Calculated properties

formula & space group & system & method & remark & result \\
\hline
TiMo2 & - & (110) film, about 11 Å thick & HSE06 & - & density of states within about 0.2 eV of the Fermi level 0.659 states/eV per atom \\
Cu$_{2}$AuPd$_{2}$ & - & (001)-cut slab, about 9 Å thick ({110} on the underlying tetragonal axes), with Zn for the outermost Pd & r²SCAN & - & density of states within about 0.2 eV of the Fermi level 0.370 states/eV per atom \\
Pt$_{2}$RhTi$_{3}$ & P4/mmm & - & r²SCAN & - & density of states within about 0.2 eV of the Fermi level 1.075 states/eV per atom \\
LaAuSTe & R-3m & sheet, 2 layers & vdW-DF & - & density of states within about 0.2 eV of the Fermi level 0.033 states/eV per atom \\
GaInLa$_{2}$ & P4/mmm & (110) facet, 5.4 Å film & HISS+SOC & doubtful & density of states within about 0.2 eV of the Fermi level 0.490 states/eV per atom \\
Ag$_{2}$Au$_{5}$Pd$_{2}$ & - & (001)-cut slab, about 8 Å thick (on the ordered crystal's own axes) & optPBE-vdW & doubtful & density of states within about 0.2 eV of the Fermi level 0.255 states/eV per atom \\
Nb$_{2}$HfTe$_{6}$ & C2/m & - & LDA & - & density of states within about 0.2 eV of the Fermi level 0.541 states/eV per atom \\
RuPt & P4/mmm & - & r²SCAN & - & density of states within about 0.2 eV of the Fermi level 1.330 states/eV per atom; mean Fermi velocity 4.885 10⁵ m/s \\
AuBaO$_{2}$ & P6$_{3}$/mmc & (11$\bar{2}$0) facet, 8.4 Å film & r²SCAN & doubtful: a missing or small moment may come from starting with too little spin, or none & density of states within about 0.2 eV of the Fermi level 1.649 states/eV per atom \\
Sn$_{2}$Ti$_{2}$Sc$_{2}$O & I4/mmm & (100) facet, 8.2 Å film & r²SCAN & - & density of states within about 0.2 eV of the Fermi level 1.103 states/eV per atom \\
MgIrP & P21/c & (010) surface, 7.7 Å film & HSE06 & - & density of states within about 0.2 eV of the Fermi level 0.295 states/eV per atom \\
ZnCuPdCa & R3m & - & PBEsol & - & density of states within about 0.2 eV of the Fermi level 0.409 states/eV per atom; mean Fermi velocity 7.644 10⁵ m/s; shear modulus (Hill average) 27.60 GPa; Young's modulus (Hill average) 71.29 GPa; elastic constant C11 135.4 GPa; elastic constant C12 56.13 GPa \\
L21 AlNi$_{2}$Ta & - & - & r²SCAN & - & density of states within about 0.2 eV of the Fermi level 0.551 states/eV per atom; mean Fermi velocity 3.737 10⁵ m/s \\
Ga$_{2}$AuPtLa & P4/nmm & (110) facet, 8.7 Å film & HSE06 & doubtful & density of states within about 0.2 eV of the Fermi level 0.494 states/eV per atom \\
PbCa & P4/mmm & - & PBEsol & - & density of states within about 0.2 eV of the Fermi level 0.379 states/eV per atom \\
InScSr & - & (100)-cut slab, about 7 Å thick (on the ordered crystal's own axes), with Al for the outermost In & HSE06 & - & density of states within about 0.2 eV of the Fermi level 0.639 states/eV per atom \\
ScZnSn & Pnma & (010) surface, 8.6 Å film & vdW-DF2 & - & density of states within about 0.2 eV of the Fermi level 0.685 states/eV per atom \\
Al$_{2}$ZnSc$_{3}$ & P4/mmm & (110) facet, 7.0 Å film & PBEsol & doubtful & density of states within about 0.2 eV of the Fermi level 0.939 states/eV per atom \\
Ba2AgO4 & I4/mmm & (001) surface, 12.9 Å film & HSE12s & - & density of states within about 0.2 eV of the Fermi level 0.061 states/eV per atom \\
Zn$_{4}$Pt$_{5}$Sc & P4/mmm & (110) facet, 8.2 Å film & r²SCAN & doubtful & density of states within about 0.2 eV of the Fermi level 0.457 states/eV per atom \\
AlCuCa & I4/mmm & (100) facet, 8.6 Å film & optB88-vdW & doubtful & density of states within about 0.2 eV of the Fermi level 0.473 states/eV per atom \\
WRhNi6 & I4/mmm & (100) surface, 7.3 Å film & HISS & - & density of states within about 0.2 eV of the Fermi level 0.302 states/eV per atom; spin polarisation near the Fermi level 15.28 %; largest spin moment on one atom 1.103 μB \\
Ga$_{2}$IrSc & P2$_{1}$/m & (001) facet, 14.4 Å film & WC & - & density of states within about 0.2 eV of the Fermi level 0.584 states/eV per atom \\
RhCoZnAl & F-43m & - & PBEsol & - & density of states within about 0.2 eV of the Fermi level 0.462 states/eV per atom; mean Fermi velocity 4.749 10⁵ m/s; shear modulus (Hill average) 97.27 GPa; Young's modulus (Hill average) 250.8 GPa; elastic constant C11 289.4 GPa; elastic constant C12 152.4 GPa \\
Sc2TeSe & P-6m2 & (11-20) surface, 3.9 Å film & WC & - & density of states within about 0.2 eV of the Fermi level 0.885 states/eV per atom \\
Au2Sb & P63/mmc & (11-20) surface, 8.3 Å film & r²SCAN & doubtful & density of states within about 0.2 eV of the Fermi level 0.472 states/eV per atom \\
Pt2NiCu3 & C2/m & - & r²SCAN & - & density of states within about 0.2 eV of the Fermi level 0.555 states/eV per atom \\
InY$_{2}$P & R$\bar{3}$m & - & OFR2 & - & density of states within about 0.2 eV of the Fermi level 0.464 states/eV per atom; mean Fermi velocity 5.161 10⁵ m/s \\
SnRh$_{5}$ & Cmmm & (010) facet, 17.4 Å film & HSE06 & - & density of states within about 0.2 eV of the Fermi level 0.770 states/eV per atom \\
Ca2LaIr & Pnma & (010) surface, 14.4 Å film & PBEsol & - & density of states within about 0.2 eV of the Fermi level 0.859 states/eV per atom \\
BaTaSe3 & P63/mmc & (10-10) surface, 18.4 Å film & vdW-DF-cx & - & density of states within about 0.2 eV of the Fermi level 0.357 states/eV per atom \\
Zn$_{3}$Ni$_{4}$Ge & I4/mmm & (100) facet, 3.8 Å film & LDA & doubtful & density of states within about 0.2 eV of the Fermi level 0.582 states/eV per atom \\